DFT results

Fe9O14 (space group P21/c), double counting: following, bands: pbesol, kelvin: 600 by PBEsol+DMFT at 600 K, paramagnetic → paramagnetic DFT+DMFT gap 0.7 eV, largest long-lived local moment of the paramagnet along a single axis from dynamical mean-field theory 4.71 μB, largest equal-time local moment along one axis in DMFT 4.73 μB
Zr2Te5 (space group P21/m) by r2SCAN+rVV10 → crystal density 6.33 g cm⁻³, formation energy ΔEcp relative to the most competing phases 7 meV per atom, cohesive energy per atom 4.42 eV per atom, D(EF) 0.07 per eV per atom
Sr2AlIrS5 (space group P-1) by DFT-r2SCAN → E_form -1.48 eV per atom
HfNbMn4Al2 (space group P4/mmm), double counting: fixed, bands: r2scan, kelvin: 600 by r2SCAN+DMFT at 600 K with a fixed double counting, paramagnetic → paramagnetic DMFT band gap 0.0 eV, largest long-lived local moment of the paramagnet along a single axis from dynamical mean-field theory 1.41 μB, largest equal-time local moment along one axis in DMFT 2.35 μB
MnFe4IrGa2 (space group Pmm2) by DFT-r2SCAN → crystal density 9.78 g cm⁻³, formation energy ΔEcp relative to the most competing phases 88 meV per atom, cohesive energy per atom 4.49 eV per atom, D(EF) 0.66 per eV per atom
HfNbWFe3 (space group R3m), double counting: fixed, bands: r2scan, kelvin: 600 by r2SCAN+DMFT at 600 K with a fixed double counting → percentage of magnetic-ion-derived states at the poorer edge of the DMFT gap Eg, reported as 0 if Eg is zero or set by a wide band 0.00 %
SiTeSe (space group I41/acd) by r2SCAN+rVV10 → E_form -0.28 eV per atom
U4Co4GaAl (space group Pmmm) by DFT-r2SCAN → bulk modulus K 117 GPa
Sr3RuO5 (space group P4/nbm) by DFT-r2SCAN → E_form -2.46 eV per atom
BiSi2O4 (space group C2) by DFT-r2SCAN → calculated band gap 0.00 eV
CaBi2ZrS6 (space group Fdd2) by DFT-r2SCAN → mean atomic volume 27.0 Å3/atom
Ba4Mn6BiSbAs6 (space group P4mm) by DFT-r2SCAN → E_form -0.94 eV per atom
Zr2Co2Cd (space group P4/mbm) by DFT-r2SCAN → modulus of rigidity (G) 54 GPa, Young's modulus 141 GPa
Hf3GeC2 (10-14) (space group R-3m) by DFT-r2SCAN → work function φ 3.82 eV
Mg2SnMoSe6 (space group P1), no spin by r2SCAN+rVV10 → E_form -0.89 eV per atom
CrTi2O6 (space group I41md) by r2SCAN+U → mean atomic volume 10.2 Å3/atom
Y4TiF16 (space group P-1) by DFT-HSE06 → calculated minimum vertical gap between the valence and conduction bands 6.10 eV
Os3Te (space group P63/mmc) by DFT-r2SCAN → net magnetic moment μ 0.00 μB/atom
Ga4O5 (space group Pnma) by DFT-r2SCAN → net magnetic moment μ 0.00 μB/atom
Ni2ZrCN4 (space group Pmm2) by r2SCAN+rVV10 → maximum local magnetic moment 0.85 μB, saturation magnetization 0.08 T, magnitude of the spin polarisation of the Fermi-level density of states 48 %
TaNbSb2 (space group Imm2) by r2SCAN+rVV10 → E_form -0.13 eV per atom
K2ReCl2F4 (space group P-1) by r2SCAN+rVV10 → maximum local magnetic moment 1.40 μB, saturation magnetization 0.00 T, energy of the lowest non-ferromagnetic order relative to the ferromagnetic state -1 meV per magnetic atom
V3Ni (space group Pm-3n) by DFT-r2SCAN → crystal density 7.03 g cm⁻³, formation energy ΔEcp relative to the most competing phases -41 meV per atom, cohesive energy per atom 4.84 eV per atom, D(EF) 0.96 per eV per atom
Ba3IrO5 (space group P4/mbm) by DFT-r2SCAN (remark: the magnetic order is undecided) → net magnetic moment μ 0.11 μB/atom